r2SCAN with HSE06 band edges + a polaron self-interaction correction predicts that a potassium-on-cadmium substitution (K_{Cd}) in zinc-blende CdS (F4̄3m, #216) (remark: a charge may not be stable; such peaks were too low in GaN; this method missed its lab check on levels) has a luminescence peak if a centre of charge 0 captures an electron radiatively of 0.89 eV.
r2SCAN with HSE06 band edges gives a rhenium-on-aluminum substitution (Re_{Al}) in zinc-blende AlAs (F4̄3m, #216) (remark: such peaks were too low in GaN) a luminescence peak if a centre of charge +1 captures an electron radiatively of 1.11 eV.
r2SCAN with HSE06 band edges predicts that chlorine in an interstitial position (Clᵢ) in ordered Ga₀.₁₂₅Al₀.₈₇₅N (Cm, #8) (ordered alloy) (remark: a lower state may be missing; not converged with the cell's size; such peaks were too low in GaN) has a luminescence band maximum for radiative capture of a hole by the defect with charge -1 of 2.13 eV.
r2SCAN with HSE06 band edges gives a rhodium-on-zirconium substitution (Rh_{Zr}) in ordered Hf₀.₅Zr₀.₅O₂ (Cmmm, #65) (remark: such peaks were too low in GaN) a luminescence peak if a centre of charge 0 captures an electron radiatively of 2.62 eV.
r2SCAN with HSE06 band edges predicts that a bismuth-on-niobium substitution (Bi_{Nb}) in B-Nb₂O₅ (remark: such peaks were too low in GaN) has a luminescence band maximum for radiative capture of a hole by the defect with charge -2 of 1.51 eV.
r2SCAN with HSE06 band edges gives a vanadium-on-cerium substitution in fluorite CeO₂ (remark: such peaks were too low in GaN; this method missed its lab check on levels) a luminescence peak if a centre of charge +2 captures an electron radiatively of 2.40 eV.
r2SCAN with HSE06 band edges gives arsenic in an interstitial position (Asᵢ) in ordered Mg₀.₁₂₅Zn₀.₈₇₅Se (F4̄3m, #216) (ordered alloy) (remark: a lower state may be missing; such peaks were too low in GaN) a luminescence band maximum for radiative capture of a hole by the defect with charge 0 of 0.58 eV.
r2SCAN with HSE06 band edges gives an iron-on-aluminum substitution (Fe_{Al}) in ordered In₀.₂₅Al₀.₇₅P (P4̄3m, #215) (ordered alloy) (remark: such peaks were too low in GaN; this method missed its lab check on levels) a luminescence band maximum for radiative capture of a hole by the defect with charge -1 of 1.22 eV.
r2SCAN with HSE06 band edges predicts that a tin-on-magnesium substitution (Sn_{Mg}) in ordered Mg₀.₅Zn₀.₅O (Pmc2₁, #26) (ordered alloy) (remark: an unsure finite-size correction; a charge may not be stable; such peaks were too low in GaN) has a luminescence band maximum for radiative capture of a hole by the defect with charge +1 of 2.00 eV.
r2SCAN with HSE06 band edges predicts that Er on Ta's site in Ta3N5 (Cmcm) (on the 4c site with 6 N neighbours at a mean 2.08 Å) (remark: a charge may not be stable; such peaks were too low in GaN) has a luminescence peak if a centre of charge +2 captures an electron radiatively of 0.80 eV.
r2SCAN with HSE06 band edges predicts that a cobalt-on-aluminum substitution (Co_{Al}) in rhombohedral AlLaO₃ (R3̄c, #167) (remark: such peaks were too low in GaN; this method missed its lab check on levels) has a luminescence peak if a centre of charge +1 captures an electron radiatively of 3.27 eV.
r2SCAN+rVV10 with HSE06 band edges predicts that platinum in an interstitial position (Ptᵢ) in ordered GeSe₀.₂₅S₀.₇₅ (P1̄, #2) (ordered alloy) (remark: a lower state may be missing; such peaks were too low in GaN) has a luminescence peak if a centre of charge +2 captures an electron radiatively of 0.46 eV.